Computed values

| compound | symmetry | case | method | result |
|---|---|---|---|---|
| Ta3W4Ti | Pmm2, orthorhombic | - | r²SCAN+rVV10 | density of states within about 0.2 eV of the Fermi level 0.899 states/eV per atom |
| MnBiSbO6 | P312 | - | rMS-RPBEl | formation energy -1.04 eV per atom |
| GeN3Cl | P21/m, monoclinic | in the unit cell of PbN3Cl | DFT-PBEsol | lowest optical phonon at the zone centre (negative if imaginary) -138.2 cm⁻¹; mean electronic relative permittivity 4.818; long-wavelength refractive index (mean over directions) 2.195 |
| Sn2Ge2Se3Te | Pm, monoclinic | - | DFT-r2SCAN | theoretical band gap 0.64 eV |